Computed values

* product complex of the gas-phase abstraction Cu(acac)2 + NH2 → Cu(CH3C(O)CHC(CH2)O)(acac) + NH3, triplet; acac: acetylacetonate: ωB97X-D3(BJ) carbon–hydrogen distance for the bond that the reaction cleaves 5.44 Å, Mayer bond order of the reaction's scissile C–H bond 0.00, nitrogen–hydrogen distance for the bond that the reaction forms 1.01 Å, N-H Mayer bond order (bond formed by the reaction) 0.99
* the gas-phase abstraction Ti(N(CH3)2)2Cl2 + OH → Ti(CH3NCH2)(N(CH3)2)Cl2 + H2O: ωB97X-D3(BJ) length of the first reactant's carbon–hydrogen bond undergoing reaction 1.11 Å, Mayer bond order in reactant 1 of the C–H bond involved in the reaction 0.95, Hirshfeld atomic charge on titanium in reactant 1 0.45 e, Hirshfeld partial charge on C at the reaction center of the first reactant -0.05 e
* the gas-phase abstraction Ta(CH3O)5 + OH → Ta(CH3O)4(HCHO) + H2O: ωB97X-D3(BJ) length of the first reactant's carbon–hydrogen bond undergoing reaction 1.10 Å, Mayer bond order in reactant 1 of the C–H bond involved in the reaction 0.96, Hirshfeld atomic charge on tantalum in reactant 1 0.87 e, Hirshfeld partial charge on C at the reaction center of the first reactant -0.03 e
* the gas-phase abstraction Ru(CH3)Cp(CO)2 + CH3 → Ru(CH2)Cp(CO)2 + CH4: ωB97X-D3(BJ) length of the first reactant's carbon–hydrogen bond undergoing reaction 1.10 Å, Mayer bond order in reactant 1 of the C–H bond involved in the reaction 0.96, Hirshfeld atomic charge on ruthenium in reactant 1 0.33 e, Hirshfeld partial charge on C at the reaction center of the first reactant -0.25 e
* gas-phase abstraction Ti(N(CH3)2)2Cl2 + H → Ti(CH3NCH2)(N(CH3)2)Cl2 + H2: ωB97X-D3(BJ) length of the first reactant's carbon–hydrogen bond undergoing reaction 1.11 Å, Mayer bond order in reactant 1 of the C–H bond involved in the reaction 0.95, Hirshfeld atomic charge on titanium in reactant 1 0.45 e, Hirshfeld partial charge on C at the reaction center of the first reactant -0.05 e
* gas-phase reaction between Ga(CH3)3 and atomic Br yielding Ga(CH2)(CH3)2 and HBr by abstraction: ωB97X-D3(BJ) length of the first reactant's carbon–hydrogen bond undergoing reaction 1.10 Å, Mayer bond order in reactant 1 of the C–H bond involved in the reaction 0.95, Hirshfeld atomic charge on gallium in reactant 1 0.52 e, Hirshfeld partial charge on C at the reaction center of the first reactant -0.29 e
* the reactant complex of the gas-phase abstraction Rh(EtCp)(cod) + H → Rh(cyclo[CH2CH2CHCHCH2CHCHCH])(EtCp) + H2, doublet; cod: 1,5-cyclooctadiene: ωB97X-D3(BJ) carbon–hydrogen distance for the bond that the reaction cleaves 1.10 Å, Mayer bond order of the reaction's scissile C–H bond 0.94, hydrogen–hydrogen distance for the bond formed by the reaction 5.23 Å, H–H Mayer bond order (bond formed in the reaction) 0.00
* Ta(CH3O)5···F pre-reaction complex for gas-phase abstraction leading to Ta(CH3O)4(HCHO) + HF, multiplicity: doublet: ωB97X-D3(BJ) carbon–hydrogen distance for the bond that the reaction cleaves 1.10 Å, Mayer bond order of the reaction's scissile C–H bond 0.95, fluorine–hydrogen distance for the bond that the reaction forms 2.30 Å, F-H Mayer bond order (bond formed by the reaction) 0.00